Calculated properties

Compound	Space group	Theory	Result
Th3Tl5	#63	r2SCAN+rVV10	degree of current spin polarization (negative when minority-spin dominated) 0.0 %; √⟨v_F²⟩ 3.72 10⁵ m/s; minimum plasma energy ħω_p over all directions 2.54 eV; ρ_0λ 28.6 10⁻¹⁶ Ω m²; resistivity–mean free path product along the most favorable axis 28.1 10⁻¹⁶ Ω m²; resistivity × electron MFP, worst axis 29.3 10⁻¹⁶ Ω m²
LiBaGe2	Pnma	r2SCAN+rVV10	degree of current spin polarization (negative when minority-spin dominated) 0.0 %; √⟨v_F²⟩ 6.16 10⁵ m/s; minimum plasma energy ħω_p over all directions 0.90 eV; ρ_0λ 38.1 10⁻¹⁶ Ω m²; resistivity–mean free path product along the most favorable axis 23.9 10⁻¹⁶ Ω m²; resistivity × electron MFP, worst axis 321.9 10⁻¹⁶ Ω m²
Li2IrGa	#216	r2SCAN meta-GGA	degree of current spin polarization (negative when minority-spin dominated) 0.0 %; minimum plasma energy ħω_p over all directions 6.74 eV; largest plasma energy ħω_p along any direction 6.74 eV; ρ_0λ 10.1 10⁻¹⁶ Ω m²; resistivity–mean free path product along the most favorable axis 10.1 10⁻¹⁶ Ω m²; resistivity × electron MFP, worst axis 10.1 10⁻¹⁶ Ω m²
Mn3AgAu	#107	r2SCAN meta-GGA	degree of current spin polarization (negative when minority-spin dominated) 0.0 %; minimum plasma energy ħω_p over all directions 1.67 eV; largest plasma energy ħω_p along any direction 4.93 eV; ρ_0λ 17.2 10⁻¹⁶ Ω m²; resistivity–mean free path product along the most favorable axis 12.4 10⁻¹⁶ Ω m²; resistivity × electron MFP, worst axis 75.6 10⁻¹⁶ Ω m²